formula, case, theory, remark, minimum energy thermochemically required for the reaction at 0 K [eV]
Cl⁻ loss from gaseous SnCl4(py) upon electron attachment to leave SnCl3(py), py: pyridine, ωB97M-V//ωB97X-D3(BJ), not checked against measurements, -0.19
gas-phase dissociative ionization e⁻ + InHMe → InMe⁺ + H + 2 e⁻, -, ωB97M-V//ωB97X-D3(BJ), not checked against measurements, 8.82
gas-phase dissociative ionization e⁻ + Nb(NMe2)3 → Nb(NMe2)2 + NMe2⁺ + 2 e⁻, -, ωB97M-V//ωB97X-D3(BJ), "not checked against measurements; a ground state's spin is unsure; the ion is taken intact, though it has a lower isomer", 12.20
gas-phase dissociative electron attachment e⁻ + HfCpCl2 → HfCpCl⁻ + Cl, -, B2GP-PLYP-D3(BJ)//ωB97X-D3(BJ), not checked against measurements, 4.57
the gas-phase dissociative ionization e⁻ + Si3Cl8 → SiCl3SiCl2SiCl2 + Cl⁺ + 2 e⁻, parent molecule: octachlorotrisilane, B2GP-PLYP-D3(BJ)//ωB97X-D3(BJ), not checked against measurements, 17.38
gas-phase dissociative electron attachment e⁻ + MoCl5(SMe2) → MoCl5⁻ + Me2S, -, r²SCAN-D4//ωB97X-D3(BJ), not checked against measurements, -3.03
gas-phase dissociative electron attachment e⁻ + HfCp(NH2)3 → Hf(NH2)3 + Cp⁻, -, ωB97M-V//ωB97X-D3(BJ), not checked against measurements, 2.62
electron-impact ion-pair formation from gas-phase RuH(CO)3 producing RuH(CO)2⁻ and CO⁺, -, PBE0-D3(BJ)//ωB97X-D3(BJ), not checked against measurements, 14.03
gas-phase negative ion formation via e⁻ + MgBr(NH2) → Mg(NH2) + Br⁻, -, PBE0-D3(BJ)//ωB97X-D3(BJ), not checked against measurements, 0.87
gas-phase dissociative electron attachment e⁻ + In(vinyl) → In + C2H3⁻, -, ωB97M-V//ωB97X-D3(BJ), not checked against measurements, 1.88
GeH + H⁺ + 2e⁻ channel in the electron ionization of gas-phase GeH2, -, PBE0-D3(BJ)//ωB97X-D3(BJ), not checked against measurements, 16.45
gas-phase dissociative ionization e⁻ + Mg(NH2)(OiPr) → Mg(OiPr) + NH2⁺ + 2 e⁻, -, B2GP-PLYP-D3(BJ)//ωB97X-D3(BJ), not checked against measurements, 14.56
formation of the FeI⁺/I⁻ ion pair in electron collisions with free FeI2 molecules, -, B2GP-PLYP-D3(BJ)//ωB97X-D3(BJ), not checked against measurements, 8.10
"dissociative (e,2e) reaction of gas-phase Mn(OAc)2 leading to neutral Mn(OAc) and structurally rearranged OAc⁺", -, ωB97M-V//ωB97X-D3(BJ), not checked against measurements, 12.59
the gas-phase dissociative electron attachment e⁻ + WCl3(NH2) → WCl2(NH2)⁻ + Cl, -, CCSD(T)//ωB97X-D3(BJ), not checked against measurements; a ground state's spin is unsure, 2.55
gas-phase dissociative ionization e⁻ + NHiPr → (CH3)2CNH⁺ + H + 2 e⁻, parent molecule: isopropylaminyl radical, PBE0-D3(BJ)//ωB97X-D3(BJ), not checked against measurements, 9.92
gas-phase dissociative electron attachment e⁻ + SiEt(OMe)2 → Si(OMe)2 + C2H5⁻, -, r²SCAN-D4//ωB97X-D3(BJ), not checked against measurements, 2.03
gas-phase dissociative electron attachment e⁻ + SnMe(NMe2) → SnMe⁻ + NMe2, -, B2GP-PLYP-D3(BJ)//ωB97X-D3(BJ), not checked against measurements, 1.95
gas-phase negative ion formation via e⁻ + C2H5Br → CH2BrCH2 + H⁻, parent molecule: bromoethane, ωB97M-V//ωB97X-D3(BJ), not checked against measurements, 3.45
gas-phase dissociative ionization e⁻ + GaH(OiPr) → Ga(OiPr) + H⁺ + 2 e⁻, -, r²SCAN-D4//ωB97X-D3(BJ), not checked against measurements, 14.81
"ionizing electron–AlH3(C2H4) collision in the gas phase that yields the AlH3 cation, a neutral C2H4 fragment and 2 free electrons", -, ωB97M-V//ωB97X-D3(BJ), not checked against measurements, 10.81
gas-phase dissociative ionization e⁻ + AgCl(CNMe) → AgCl⁺ + CNMe + 2 e⁻, CNMe: methyl isocyanide, B2GP-PLYP-D3(BJ)//ωB97X-D3(BJ), not checked against measurements, 11.61
gas-phase dissociative ionization e⁻ + SiMe(NMe2)2 → Si(NMe2)2⁺ + CH3 + 2 e⁻, -, PBE0-D3(BJ)//ωB97X-D3(BJ), not checked against measurements, 9.20
gas-phase negative ion formation via e⁻ + SnOF2 → SnF2 + O⁻, -, PBE0-D3(BJ)//ωB97X-D3(BJ), not checked against measurements, 0.46
HfCl2(NC4H8) + Cl⁺ + 2e⁻ channel in the electron ionization of gas-phase HfCl3(NC4H8), ligand: pyrrolidino, ωB97M-V//ωB97X-D3(BJ), not checked against measurements, 18.32
gas-phase dissociative electron attachment e⁻ + Mo(NtBu)Me → MoMe⁻ + NtBu, -, ωB97M-V//ωB97X-D3(BJ), not checked against measurements, 3.53
CF2C(O)OH⁺ formation from gas-phase CF3COOH (e⁻ + CF3COOH → CF2C(O)OH⁺ + F + 2e⁻), parent molecule: trifluoroacetic acid, r²SCAN-D4//ωB97X-D3(BJ), -, 13.85
the gas-phase ion-pair formation e⁻ + SnMe3(SiH3) → SnMe2(SiH3)⁺ + CH3⁻ + e⁻, -, PBE0-D3(BJ)//ωB97X-D3(BJ), not checked against measurements, 9.30
Ni(OH)⁺ formation from gas-phase NiF(OH) (e⁻ + NiF(OH) → Ni(OH)⁺ + F + 2e⁻), -, r²SCAN-D4//ωB97X-D3(BJ), not checked against measurements, 13.63
the gas-phase dissociative ionization e⁻ + ZrF4(thf) → ZrF3(thf) + F⁺ + 2 e⁻, thf: tetrahydrofuran, ωB97M-V//ωB97X-D3(BJ), not checked against measurements, 24.20
NH3⁺ + BCl3 + 2e⁻ fragmentation channel of gas-phase BCl3(NH3) under electron impact, -, B2GP-PLYP-D3(BJ)//ωB97X-D3(BJ), not checked against measurements, 11.02
the gas-phase dissociative electron attachment e⁻ + SbBr3 → SbBr2 + Br⁻, -, B2GP-PLYP-D3(BJ)//ωB97X-D3(BJ), not checked against measurements, -0.49